the gas-phase reaction Cu(hfac)(PH3) → Cu(hfac) + PH3 (hfac: hexafluoroacetylacetonato) was studied in a collision-limit estimate on ωB97M-V//PBE0-D3(BJ) (remark: not checked against measurements), where its log₁₀ of the upper-bound high-pressure-limit rate coefficient in s⁻¹ at 200 °C equals 1.6, its log₁₀ of the upper-bound high-pressure-limit rate coefficient in s⁻¹ at 300 °C equals 4.3 and its log₁₀ of the upper-bound high-pressure-limit rate coefficient in s⁻¹ at 400 °C equals 6.2.

Within a collision-limit estimate on CCSD(T)//PBE0-D3(BJ), the gas-phase reaction Ga(allyl) → Ga + allyl (remark: not checked against measurements; the program warned about an electronic state) is found to have a log₁₀ of the upper-bound high-pressure-limit rate coefficient in s⁻¹ at 400 °C of -1.0.

the gas-phase reaction [IrCl(CO)2]2 → 2 IrCl(CO)2 was studied in a collision-limit estimate on CCSD(T)//PBE0-D3(BJ) (remark: not checked against measurements), where its log₁₀ of the upper-bound high-pressure-limit rate coefficient in s⁻¹ at 200 °C equals -7.1, its log₁₀ of the upper-bound high-pressure-limit rate coefficient in s⁻¹ at 300 °C equals -2.4 and its log₁₀ of the upper-bound high-pressure-limit rate coefficient in s⁻¹ at 400 °C equals 0.8.

Within a collision-limit estimate on CCSD(T)//PBE0-D3(BJ), the gas-phase reaction Cr(CO)5(NCMe) → Cr(CO)5 + MeCN (NCMe: acetonitrile) (remark: not checked against measurements; the program warned about an electronic state) is found to have a log₁₀ of the upper-bound high-pressure-limit rate coefficient in s⁻¹ at 200 °C of 3.1, a log₁₀ of the upper-bound high-pressure-limit rate coefficient in s⁻¹ at 300 °C of 5.7 and a log₁₀ of the upper-bound high-pressure-limit rate coefficient in s⁻¹ at 400 °C of 7.6.

Within a collision-limit estimate on PBE0-D3(BJ), the gas-phase reaction InMeCl2 → InMeCl + Cl (remark: not checked against measurements) is found to have a log₁₀ of the upper-bound high-pressure-limit rate coefficient in s⁻¹ at 200 °C of -25.0, a log₁₀ of the upper-bound high-pressure-limit rate coefficient in s⁻¹ at 300 °C of -17.7 and a log₁₀ of the upper-bound high-pressure-limit rate coefficient in s⁻¹ at 400 °C of -12.5.

the gas-phase reaction HfH(OMe)3 → Hf(OMe)3 + H was studied in a collision-limit estimate on CCSD(T)//PBE0-D3(BJ) (remark: not checked against measurements), where its log₁₀ of the upper-bound high-pressure-limit rate coefficient in s⁻¹ at 200 °C equals -19.6, its log₁₀ of the upper-bound high-pressure-limit rate coefficient in s⁻¹ at 300 °C equals -13.1 and its log₁₀ of the upper-bound high-pressure-limit rate coefficient in s⁻¹ at 400 °C equals -8.6.

the gas-phase reaction In(CF3)Cl2 → InCl2 + CF3 was studied in a collision-limit estimate on ωB97M-V//PBE0-D3(BJ) (remark: not checked against measurements), where its log₁₀ of the upper-bound high-pressure-limit rate coefficient in s⁻¹ at 200 °C equals -7.2, its log₁₀ of the upper-bound high-pressure-limit rate coefficient in s⁻¹ at 300 °C equals -2.7 and its log₁₀ of the upper-bound high-pressure-limit rate coefficient in s⁻¹ at 400 °C equals 0.5.

Within a collision-limit estimate on r2SCAN-D4//PBE0-D3(BJ), the gas-phase reaction LaCp2(hmds) → LaCp2 + hmds (hmds: bis(trimethylsilyl)amido) (remark: not checked against measurements) is found to have a log₁₀ of the upper-bound high-pressure-limit rate coefficient in s⁻¹ at 200 °C of -26.3, a log₁₀ of the upper-bound high-pressure-limit rate coefficient in s⁻¹ at 300 °C of -17.8 and a log₁₀ of the upper-bound high-pressure-limit rate coefficient in s⁻¹ at 400 °C of -11.8.

Within a collision-limit estimate on CCSD(T)//PBE0-D3(BJ), the gas-phase reaction La(OMe)3 → La(OMe)2 + OMe (remark: not checked against measurements) is found to have a log₁₀ of the upper-bound high-pressure-limit rate coefficient in s⁻¹ at 200 °C of -31.0, a log₁₀ of the upper-bound high-pressure-limit rate coefficient in s⁻¹ at 300 °C of -22.4 and a log₁₀ of the upper-bound high-pressure-limit rate coefficient in s⁻¹ at 400 °C of -16.3.

Within a collision-limit estimate on r2SCAN-D4//PBE0-D3(BJ), the gas-phase reaction Hf(tBu)(OMe)3 → Hf(OMe)3 + tBu (remark: not checked against measurements) is found to have a log₁₀ of the upper-bound high-pressure-limit rate coefficient in s⁻¹ at 200 °C of -6.2, a log₁₀ of the upper-bound high-pressure-limit rate coefficient in s⁻¹ at 300 °C of -1.5 and a log₁₀ of the upper-bound high-pressure-limit rate coefficient in s⁻¹ at 400 °C of 1.8.

the gas-phase reaction Ga(Me-amd)3 → Ga(Me-amd)2 + Me-amd (Me-amd: N,N'-dimethylacetamidinato) was studied in a collision-limit estimate on ωB97M(2)//PBE0-D3(BJ) (remark: not checked against measurements), where its log₁₀ of the upper-bound high-pressure-limit rate coefficient in s⁻¹ at 200 °C equals -19.4, its log₁₀ of the upper-bound high-pressure-limit rate coefficient in s⁻¹ at 300 °C equals -12.3 and its log₁₀ of the upper-bound high-pressure-limit rate coefficient in s⁻¹ at 400 °C equals -7.3.

Within a collision-limit estimate on PBE0-D3(BJ), the gas-phase reaction Ag(hfac)(PH3) → Ag(hfac) + PH3 (hfac: hexafluoroacetylacetonato) (remark: not checked against measurements) is found to have a log₁₀ of the upper-bound high-pressure-limit rate coefficient in s⁻¹ at 200 °C of 3.2, a log₁₀ of the upper-bound high-pressure-limit rate coefficient in s⁻¹ at 300 °C of 5.7 and a log₁₀ of the upper-bound high-pressure-limit rate coefficient in s⁻¹ at 400 °C of 7.4.

Within a collision-limit estimate on r2SCAN-D4//PBE0-D3(BJ), the gas-phase reaction Os(CO)4 → Os(CO)3 + CO (remark: not checked against measurements) is found to have a log₁₀ of the upper-bound high-pressure-limit rate coefficient in s⁻¹ at 200 °C of -7.0, a log₁₀ of the upper-bound high-pressure-limit rate coefficient in s⁻¹ at 300 °C of -2.6 and a log₁₀ of the upper-bound high-pressure-limit rate coefficient in s⁻¹ at 400 °C of 0.6.

the gas-phase reaction Ir(C5Me5)(cod) → Ir(C5Me5) + cod (cod: 1,5-cyclooctadiene) was studied in a collision-limit estimate on ωB97M-V//PBE0-D3(BJ) (remark: not checked against measurements), where its log₁₀ of the upper-bound high-pressure-limit rate coefficient in s⁻¹ at 200 °C equals -32.8, its log₁₀ of the upper-bound high-pressure-limit rate coefficient in s⁻¹ at 300 °C equals -23.4 and its log₁₀ of the upper-bound high-pressure-limit rate coefficient in s⁻¹ at 400 °C equals -16.8.

Within a collision-limit estimate on ωB97M(2)//PBE0-D3(BJ), the gas-phase reaction LaCp2F → LaCp2 + F (remark: not checked against measurements) is found to have a log₁₀ of the upper-bound high-pressure-limit rate coefficient in s⁻¹ at 200 °C of -54.4, a log₁₀ of the upper-bound high-pressure-limit rate coefficient in s⁻¹ at 300 °C of -41.9 and a log₁₀ of the upper-bound high-pressure-limit rate coefficient in s⁻¹ at 400 °C of -33.2.

the gas-phase reaction Al(SiCl3)Cl2 → AlCl2 + SiCl3 was studied in a collision-limit estimate on PBE0-D3(BJ) (remark: not checked against measurements), where its log₁₀ of the upper-bound high-pressure-limit rate coefficient in s⁻¹ at 200 °C equals -11.8, its log₁₀ of the upper-bound high-pressure-limit rate coefficient in s⁻¹ at 300 °C equals -6.4 and its log₁₀ of the upper-bound high-pressure-limit rate coefficient in s⁻¹ at 400 °C equals -2.6.

the gas-phase reaction Ru(Me-amd)3 → Ru(Me-amd)2 + Me-amd (Me-amd: N,N'-dimethylacetamidinato) was studied in a collision-limit estimate on ωB97M(2)//PBE0-D3(BJ) (remark: not checked against measurements), where its log₁₀ of the upper-bound high-pressure-limit rate coefficient in s⁻¹ at 200 °C equals -11.3, its log₁₀ of the upper-bound high-pressure-limit rate coefficient in s⁻¹ at 300 °C equals -5.6 and its log₁₀ of the upper-bound high-pressure-limit rate coefficient in s⁻¹ at 400 °C equals -1.5.

the gas-phase reaction Rh(Me-amd)(C2H4)2 → Rh(Me-amd)(C2H4) + C2H4 (Me-amd: N,N'-dimethylacetamidinato) was studied in a collision-limit estimate on ωB97M(2)//PBE0-D3(BJ) (remark: not checked against measurements), where its log₁₀ of the upper-bound high-pressure-limit rate coefficient in s⁻¹ at 200 °C equals -0.2.

the gas-phase reaction InMe2(NiPr2) → InMe2 + NiPr2 was studied in a collision-limit estimate on PBE0-D3(BJ) (remark: not checked against measurements), where its log₁₀ of the upper-bound high-pressure-limit rate coefficient in s⁻¹ at 300 °C equals -1.8 and its log₁₀ of the upper-bound high-pressure-limit rate coefficient in s⁻¹ at 400 °C equals 1.5.

Within a collision-limit estimate on ωB97M(2)//PBE0-D3(BJ), the gas-phase reaction [Ca(Me-amd)2]2 → 2 Ca(Me-amd)2 (Me-amd: N,N'-dimethylacetamidinato) (remark: not checked against measurements) is found to have a log₁₀ of the upper-bound high-pressure-limit rate coefficient in s⁻¹ at 200 °C of -1.3, a log₁₀ of the upper-bound high-pressure-limit rate coefficient in s⁻¹ at 300 °C of 2.2 and a log₁₀ of the upper-bound high-pressure-limit rate coefficient in s⁻¹ at 400 °C of 4.7.

the gas-phase reaction MgCp(OMe) → MgCp + OMe was studied in a collision-limit estimate on CCSD(T)//PBE0-D3(BJ) (remark: not checked against measurements), where its log₁₀ of the upper-bound high-pressure-limit rate coefficient in s⁻¹ at 200 °C equals -26.6, its log₁₀ of the upper-bound high-pressure-limit rate coefficient in s⁻¹ at 300 °C equals -18.8 and its log₁₀ of the upper-bound high-pressure-limit rate coefficient in s⁻¹ at 400 °C equals -13.3.

Within a collision-limit estimate on ωB97M(2)//PBE0-D3(BJ), the gas-phase reaction Zr(NHMe)(OMe)3 → Zr(OMe)3 + NHMe (remark: not checked against measurements) is found to have a log₁₀ of the upper-bound high-pressure-limit rate coefficient in s⁻¹ at 400 °C of -10.0.

Within a collision-limit estimate on CCSD(T)//PBE0-D3(BJ), the gas-phase reaction WOCl4(AsH3) → WOCl4 + AsH3 (remark: not checked against measurements; at the collision or kT/h limit) is found to have a log₁₀ of the upper-bound high-pressure-limit rate coefficient in s⁻¹ at 200 °C of 13.0.

the gas-phase reaction RuH2(PF3)4 → RuH(PF3)4 + H was studied in a collision-limit estimate on PBE0-D3(BJ) (remark: not checked against measurements), where its log₁₀ of the upper-bound high-pressure-limit rate coefficient in s⁻¹ at 200 °C equals -16.5, its log₁₀ of the upper-bound high-pressure-limit rate coefficient in s⁻¹ at 300 °C equals -10.6 and its log₁₀ of the upper-bound high-pressure-limit rate coefficient in s⁻¹ at 400 °C equals -6.5.